Computed values

r²SCAN on HSE06 geometries gives a H–Be defect pair (Hᵢ–Be_Ga) in β-gallia (charge +1, spin 1/2, on the Ga site with 4 O at a mean 1.84 Å, about C1 symmetry, nucleus: Ga with 4 O at 1.83 to 1.87 Å, 3.23 Å from the atom with the most spin) (remark: the isotropic part lacks core polarization; in a test radical the isotropic part was over 25% off the all-electron value) a Fermi contact term for ⁶⁹Ga of -32.7 MHz and a ⁶⁹Ga anisotropic hyperfine parameter b (A∥ = a + 2b) of 0.76 MHz.
PBEsol on HSE06 geometries predicts that a Li–B defect pair (Li_Ga–B_Ga) in alpha-gallium mononitride (charge -1, spin 1/2, about C1 symmetry, nucleus: Ga with 4 N at 1.92 to 2.02 Å, 2.02 Å from the atom with the most spin) (remark: the isotropic part lacks core polarization) has a Fermi contact term for ⁶⁹Ga of -72.7 MHz and a ⁶⁹Ga anisotropic hyperfine parameter b (A∥ = a + 2b) of -2.22 MHz.